Computed values

compound & symmetry & method & remark & formation energy [eV/atom] & measured \\
\hline
Mn2InGe & P4/mmm & PET-OMat-S (machine-learned potential) & - & 0.1 & - \\
HgNa$_{2}$Te$_{2}$ & No. 11 & SG4 & - & -0.4 & - \\
RhIr$_{2}$Ru$_{3}$Mo$_{2}$ & No. 38 & optPBE-vdW & - & -0.2 & - \\
Ta$_{2}$Ca$_{2}$O$_{7}$ & No. 12 & r2SCAN+D3(BJ) & - & -3.3 & - \\
MoPt3Al2 & P4/mmm & GGA-PBEsol & - & -0.7 & - \\
Rb2NaAuO & P4/mmm & SOGGA11 & - & -0.3 & - \\
GaCuPtMg & No. 216 & revTPSS & - & -0.5 & - \\
Ta$_{2}$B & No. 160 & rev-vdW-DF2 & doubtful: it includes the strain energy of another functional's geometry & -0.3 & - \\
ordered In$_{0.5}$Al$_{0.5}$S & No. 9 & PET-OMAD-S (machine-learned potential) & - & -0.8 & - \\
InBPSb & No. 25 & PET-OMAD-S (machine-learned potential) & - & 0.0 & - \\
AlNi$_{4}$CuP & No. 123 & r2SCAN+rVV10 & - & -0.5 & - \\
PtRuMoW & No. 47 & LDA & doubtful: it includes the strain energy of another functional's geometry & -0.2 & - \\
AgCuSi & P-6m2 & r2SCAN-L & - & 0.3 & - \\
GaAuZr & No. 186 & HSE06 & doubtful: it includes the strain energy of another functional's geometry & -0.7 & - \\
Ru$_{4}$CrTa$_{3}$ & No. 229 & PET-OMat-S (machine-learned potential) & - & -0.2 & - \\
SnSi$_{4}$C & No. 44 & vdW-DF3-opt1 & - & 0.4 & - \\
AgTlGeBr6 & P312 & r²SCAN & - & -0.7 & - \\
Cu$_{2}$NaPSe$_{2}$S$_{2}$ & No. 42 & LDA & - & -0.5 & - \\
NaScF$_{4}$ & No. 123 & r²SCAN & - & -3.8 & - \\
Zr6AlGa2C3 & C2/m & PET-OMAD-S (machine-learned potential) & - & -0.8 & - \\
PbB2Se4 & I422 & r²SCAN & - & -0.3 & - \\
MgNbCo2 & P4/mmm & r2SCAN-L & - & -0.1 & - \\
MgCa$_{2}$TeO$_{6}$ & No. 12 & LDA & doubtful: it includes the strain energy of another functional's geometry & -2.7 & - \\
Ta2HfSiC4 & P3m1 & RPA@r2SCAN & - & -0.1 & - \\
ZnBeS$_{2}$ & No. 122 & GGA-PBEsol & - & -0.9 & - \\
CdSnS$_{2}$ & No. 166 & HSE06 & - & -0.5 & - \\
Y4Ru3In & P4/mmm & rMS-RPBEl & doubtful: it includes the strain energy of another functional's geometry & -0.3 & - \\
GaTlK$_{2}$Se$_{6}$ & No. 8 & LDA & - & -0.5 & - \\
WC & No. 63 & r²SCAN & - & 0.3 & WC (P-6m2): formation enthalpy = -40.2 kJ/mol, or -0.208 eV/atom (298 K) \\
Mg2WO5 & Cmcm & LDA & doubtful: it includes the strain energy of another functional's geometry & -2.8 & - \\
Ru4CoNi5 & P2/m & MACE-MPA-0 (machine-learned potential) & - & 0.1 & - \\
AuPd$_{2}$La & No. 166 & r²SCAN & - & -0.7 & - \\